Simulation summary

At the r2SCAN meta-GGA level, Sc4ZrZn (P4/mmm) shows a states at the Fermi level of 1.07 per eV per atom. At the r2SCAN meta-GGA level, Ba2Zn3Al2 (C2/m) shows an absorption of a small sphere in water (400 to 700 nm) of 19 μm²/μm³ and an absorption of a small sphere in water (700 to 1350 nm) of 5.6 μm²/μm³.